Calculated properties

According to DFT-r2SCAN, the (0 0 1) face of CdZn2Ge3As2P4 (space group I-42d, tetragonal) (remark: may be polar) has a surface energy of 0.91 J/m2.
According to DFT-r2SCAN, the (1 1 0) face of D03 LaMg3 has a surface energy of 0.91 J/m2.
At the r2SCAN+rVV10 level, the (0001) face of PbYBiZrO6 (space group R3, rhombohedral) (remark: may be polar) shows a surface energy of 1.21 J/m2.
According to DFT-r2SCAN, the (10-11) surface of PbSb2O6-type CaSb2O6 (space group P-31m) has a surface energy of 1.06 J/m2.
According to DFT-r2SCAN, the (100) surface of KTeO3 (space group Fm-3m) (remark: may be polar) has a surface energy of 0.47 J/m2.
At the DFT-r2SCAN level, the (1 1 -1) face of MgTa4O11 (space group C2, monoclinic) shows a surface energy of 1.22 J/m2.
According to DFT-PBEsol, the (0 3 1) face of Zr3NbN2 (space group Amm2, orthorhombic) has a surface energy of 2.29 J/m2.
At the DFT-r2SCAN level, the (1 1 0) face of Ti6Sn7O26 (space group C2/c, monoclinic) shows a surface energy of 1.37 J/m2.
According to r2SCAN+rVV10, the (0 0 1) face of ordered NbI2.5Br0.5 (space group Pmmn, orthorhombic) has a surface energy of 0.14 J/m2.
At the r2SCAN+rVV10 level, the (2 0 1) face of (S4)(S6)(As4O6)2 (space group Cm, monoclinic) shows a surface energy of 0.13 J/m2.
According to DFT-r2SCAN, the (0 1 1) face of Lu2Sc2Te3Se2S2 (space group P-1, triclinic) has a surface energy of 0.24 J/m2.
At the DFT-r2SCAN level, the (112) surface of InPb2Bi (space group I4/mmm) shows a surface energy of 0.27 J/m2.
According to DFT-r2SCAN, the (1 1 3) face of NbFeRuAl (space group P4/nmm, tetragonal) (no spin) has a surface energy of 3.07 J/m2.
According to r2SCAN+rVV10, the (2 1 0) face of GeAs4Se8 (space group F-43m, cubic) has a surface energy of 0.28 J/m2.
At the r2SCAN+U level, the (0001) face of Tl2NiMnO6 (space group R3, rhombohedral) shows a surface energy of 0.81 J/m2.
At the r2SCAN+rVV10 level, the (100) surface of Pb2HfSe4 (space group Pbam) (remark: perhaps lowered by a distortion) shows a surface energy of 0.36 J/m2.
At the DFT-r2SCAN level, the (10-13) face of Mn3Ni2Cu (space group P-3m1, trigonal) shows a surface energy of 1.87 J/m2.
According to r2SCAN+rVV10, the (1 1 1) face of β-MnS (remark: may be polar) has a surface energy of 1.23 J/m2.
According to r2SCAN+rVV10, the (3 0 1) face of CrO3 (space group Pnma, orthorhombic) (no spin) has a surface energy of 0.23 J/m2.
At the DFT-r2SCAN level, the (2 2 1) face of CoNiBe2 (space group P4/mmm, tetragonal) (no spin) shows a surface energy of 3.15 J/m2.
At the DFT-r2SCAN level, the (40-41) face of Ta3WN4 (space group P-6m2, hexagonal) shows a surface energy of 2.59 J/m2.
According to DFT-r2SCAN, the (1 1 1) face of NiBeSi (space group F-43m, cubic) (no spin) has a surface energy of 1.28 J/m2.
According to r2SCAN+rVV10, the (001) surface of LiIn3GaP3TeS (space group P2) (remark: may be polar) has a surface energy of 0.90 J/m2.
According to DFT-r2SCAN, the (0 0 1) face of CrRuB4 (space group Pmma, orthorhombic) (no spin) has a surface energy of 2.69 J/m2.
At the DFT-r2SCAN level, the (02-21) face of Pt2ZnGa2 (space group P-3m1, trigonal) shows a surface energy of 1.18 J/m2.
According to DFT-PBEsol, the (10-10) face of Y2InThN2 (space group P6_3/mmc, hexagonal) has a surface energy of 1.23 J/m2.
At the DFT-r2SCAN level, the (301) surface of Mg4Hg2CdGa (space group I4/mcm) shows a surface energy of 0.66 J/m2.
According to DFT-r2SCAN, the (1 0 1) face of AlAsO4 (space group I-4, tetragonal) (remark: may be polar) has a surface energy of 1.26 J/m2.
According to DFT-r2SCAN, the (0001) surface of ScSiS3 (space group R-3) has a surface energy of 0.04 J/m2.
At the DFT-r2SCAN level, the (1 3 -3) face of AuSi2P3 (space group Cc, monoclinic) shows a surface energy of 0.66 J/m2.
According to DFT-r2SCAN, the (1 1 1) face of BiTa3O9 (space group Pc, monoclinic) has a surface energy of 0.95 J/m2.
According to r2SCAN+rVV10, the (0 5 1) face of LiGe2Br5 (space group Imm2, orthorhombic) has a surface energy of 0.16 J/m2.